Computed values

| Formula | Space group | Case | Theory | Remark | Result |
|---|---|---|---|---|---|
| short-circuited Zr(0001)/wurtzite ZnO(0001)/Zr(0001) capacitor | - | 8 cation planes thick, hcp Zr strained to fit the film, single domain, at the interface that the polarization points away from | r2SCAN+rVV10 | not checked against measurements; an interface reacted | areal density of contacts from the film's O to the electrode's Zr 33.3 per nm²; shortest length of contacts from the film's O to the electrode's Zr 2.03 Å; mean length of contacts from the film's O to the electrode's Zr 2.05 Å |
| monoclinic HfO2 | P21/c | Ti_{Hf}–In_{Hf} complex, charge state -1 | r2SCAN meta-GGA | - | Bader charge of O (one atom 3.1 Å from the defect's centre) -1.32 e; Bader charge of Hf (one atom 3.1 Å from the defect's centre) 2.65 e; Bader charge of O (one atom 3.2 Å from the defect's centre) -1.33 e; Bader charge of O (one atom 3.6 Å from the defect's centre) -1.33 e; Bader charge of O (one atom 3.9 Å from the defect's centre) -1.34 e; Bader charge of O (mean over 2 atoms 4.1 Å from the defect's centre) -1.35 e |
| a-In-Ga-O (cation ratio In:Ga = 1:5) | - | Ga atom (bonded to 5 O at 1.85 to 2.32 Å), defect-free, melt-quenched sample 5 | r2SCAN meta-GGA | such values missed their lab check; a learned potential made the glass | quadrupole coupling C_Q of ⁷¹Ga -29.3 MHz; field-gradient asymmetry η 0.21 |
| free-standing TiO2(110) thin film (rutile, P42/mnm, 6 cation layers) | - | 2×1 cell, bare, 1 Ge_Ti per 38 Å² cell, dopants in the middle layers | one-shot HSE06 on r2SCAN+rVV10 orbitals and geometries | not checked against measurements; the k-mesh can miss a band edge | ionisation energy (mean of both faces) 8.31 eV |
| greenockite (CdS) | - | Pd_{Cd} defect | r2SCAN+rVV10 with HSE06 band edges | - | highest stable charge 1 e; lowest stable charge -1 e |
| a shorted capacitor of wurtzite Al0.67Sc0.33N (0001) between Pt(111) electrodes | - | 8 cation planes thick, ordered alloy with zigzag chains of the rarer cation, fcc Pt strained to fit the film, abrupt single-domain model, polarized from bottom to top, with one N vacancy in the outermost layer at the top interface, one per 55 Å², neutral cell, planes counted from the interface that the polarization points away from | r2SCAN+rVV10 | not checked against measurements | out-of-plane polar cation-anion offset in cation plane 1 0.41 Å; out-of-plane polar cation-anion offset in cation plane 2 0.48 Å; out-of-plane polar cation-anion offset in cation plane 3 0.48 Å; out-of-plane polar cation-anion offset in cation plane 4 0.48 Å; out-of-plane polar cation-anion offset in cation plane 5 0.47 Å; out-of-plane polar cation-anion offset in cation plane 6 0.47 Å |
| amorphous GeS2 with one added Mo atom | - | in the 0 charge state, mean over the most stable site of each cell | PBEsol on r2SCAN geometries | not checked against measurements; a learned potential made the glass; the guest binds to a flaw of the glass in some cells | solution energy (against bulk Mo) -0.51 eV; solution energy (against a free Mo atom) -7.63 eV |
| c(4×4)β reconstruction of clean AlAs(001) | - | reaction Ga(C2H5)3(g) → Ga(C2H5)2* + C2H5* (dissociative adsorption) at the two atoms of one dimer (bare As and bare As), dimer located midway along its block, lateral cell area 1.28 nm² | transition-state theory on r2SCAN+rVV10 | this method missed its lab check on barriers | log10 of the rate constant of crossing the barrier in s⁻¹ (from the adsorbed state, 400 °C) 3.2; log10 of the rate constant of crossing the barrier in s⁻¹ (from the adsorbed state, 550 °C) 4.9; log10 of the rate constant of crossing the barrier in s⁻¹ (from the adsorbed state, 700 °C) 6.0 |
| aq. reaction producing H2SO4 + SiH(OH)(GeH3)2 from S(O)2(OH)(OOH) + SiH2(GeH3)2 | - | pure water as a continuum only, non-dissociated solutes at 1 mol/L | DLPNO-CCSD(T)/CBS//B3LYP-D4 plus ωB97M-V/SMD solvation | checked against only a few measurements | Gibbs energy of reaction at 25 °C -432.8 kJ/mol |
| NiAl | Pm-3m | iridium diffusion by exchange with a vacancy, starting from Ir_Al + V_Al, lowest-energy pair with Ir moved to the Ni site | RPBE on r2SCAN geometries | not checked against measurements; a lower, disordered structure isn't counted; an upper bound; activation energies built on it missed their lab check | migration barrier (in all three dimensions) 1.99 eV; top of the highest hop in which the guest moves (above the lowest guest-vacancy pair) 1.10 eV |
| Cl/GaN(10-10) with 2.0 Cl atoms nm⁻² adsorbed on the originally clean surface | - | reaction HCl(g) → Cl(surface) + 1/2 H2(g), cell area 0.99 nm² | HSE06//r2SCAN+rVV10 | not checked against measurements | mean reaction energy (from zero up to this coverage) -0.46 eV |
| amorphous In-Ga-Zn oxide (In:Ga:Zn = 2:3:1) | - | O atom (of a hydroxyl; neighbours In at 2.29 Å (which has 6 O), In at 2.38 Å (5 O), In at 2.41 Å (6 O); H at 0.983 Å; 0.98 Å from the defect) at interstitial H (charge -1; as a hydroxyl; nearest metals Ga at 2.3 Å, In at 2.8 Å, In at 2.8 Å, In at 2.9 Å and Ga at 2.9 Å) | LAK on r2SCAN geometries | such values missed their lab check; a learned potential made the glass; metals trap two of the electrons, and in HSE06 such forms are almost never as stable as charge +1; includes a lasting rearrangement of the glass | quadrupole coupling C_Q of ¹⁷O -5.76 MHz; field-gradient asymmetry η 0.39 |